{"formula": "trigonal InGa₅P₃Bi₃", "sg": "No. 156", "xc": "PET-OMat-S (machine-learned potential)", "Hill-averaged shear modulus G_H [GPa]": 17.95, "polycrystalline Young's modulus (Hill) [GPa]": 47.42, "elastic tensor component C11 [GPa]": 62.02, "elastic tensor component C12 [GPa]": 32.35, "elastic tensor component C13 [GPa]": 32.19, "elastic tensor component C33 [GPa]": 84.22}
{"formula": "orthorhombic Rb₃AuI₂", "sg": "No. 71", "xc": "LAK", "remark": "doubtful", "conduction-band effective mass [m_0]": 0.76}